Computed values

HLE17 run on Ra₂Si(110) (Fm-3m), 11.4-Å-thick slab finished: conduction band minimum below the vacuum level = 2.5 eV